Simulation summary

Q: What does hybrid DFT (HSE06) give for magnesium niobium oxide (Mg2Nb2O7) in C2/m?
A: The computed minimum direct energy gap is 4.43 eV, the computed band gap with SOC is 3.92 eV, the crystal density is 4.23 g/cm^3 and the energy above the convex hull of competing phases is 42 meV/atom.

Q: What does r2SCAN, of the electrons alone, at long wavelengths give for orthorhombic MgGeN2 in Pna21?
A: The birefringence δ is 0.045 and the optical index n is 2.158.